Computed values

compound, symmetry, case, theory, remark, maximum zone-center phonon frequency (no LO-TO splitting) [cm^-1]
rhombohedral Ru2CoAl4, R-3m, -2% uniaxial strain along [11-20], PET-OMat-S (machine-learned potential), without LO-TO splitting, 355
D1a WNi4, -, +1.2% uniaxial strain along [110], PET-OMAD-S (machine-learned potential), without LO-TO splitting, 257
hexagonal Hf2Se (dihafnium selenide), P6_3/mmc, -, HISS, without LO-TO splitting, 223
trigonal Ga5AlN2P4, P3m1, +0.8% biaxial strain in the (11-20) plane, PBEsol, without LO-TO splitting, 610
hexagonal ZrNbAl, P6_3/mmc, -, PBEsol, without LO-TO splitting, 349
orthorhombic PbSnSeS, Pmm2, -, r²SCAN, without LO-TO splitting, 203
tetragonal CaNiSn, P4/nmm, -, r²SCAN, without LO-TO splitting, 200
monoclinic NbSn2PtSe8, P2/m, -, r²SCAN+D3(BJ), without LO-TO splitting, 230
orthorhombic GeTiO4, Cmmm, -, rigid-ion Morse (force field), without LO-TO splitting, 929
LaYCu2S4, P-3m1, -0.75% biaxial strain in the (11-20) plane, PBEsol, without LO-TO splitting, 450
orthorhombic MgZn4S3Te2, Imm2, -2% uniaxial strain along [100], r²SCAN, without LO-TO splitting, 359
tetragonal MgBi2O6, P4_2/mnm, -, PET-OMat-S+D3(BJ) (machine-learned potential), without LO-TO splitting, 643